First-principles data

- Pb3As2Te6 in R-3m, #166: r2SCAN+rVV10 density of states effective mass for electrons 1.6 m₀, Nc at 300 K 5.3e+19 cm^-3, energy separation between the two lowest conduction bands 0.15 eV, mh* 0.21 m₀, hole DOS effective mass 0.36 m₀, NV (300 K) 5.5e+18 cm^-3
- Ba2Ag6In in P-3m1, #164: r2SCAN meta-GGA first-neighbor distance r(Ag–Ag) 2.84 Å, dNN(Ag–In) 2.95 Å, dNN(Ba–Ag) 3.42 Å